compound; space group; case; functional; remark; result
vulcanite CuTe; Pmmn; +4.5% biaxial strain in the (001) plane; optB88-vdW; doubtful; total energy per atom referenced to zero strain 14.01 meV per atom
MgTe; R3m, No. 160; (0001) in-plane biaxial strain of +0.5%; PET-OMat-S (machine-learned potential); -; "total energy per atom referenced to zero strain 0.307 meV per atom; half-trace of the in-plane stress tensor (compression negative) 0.288 GPa"
SnSSe; I4₁md, No. 109; +1.5% strain applied along the [110] axis; BLYP; -; "total energy per atom referenced to zero strain 0.568 meV per atom; longitudinal stress in uniaxial tension (+) or compression (−) 0.470 GPa"
PbCdSn₂Se₄; P2/m, No. 10; (001) in-plane biaxial strain of +0.8%; GGA-PBEsol; -; "total energy per atom referenced to zero strain 0.732 meV per atom; half-trace of the in-plane stress tensor (compression negative) 0.562 GPa"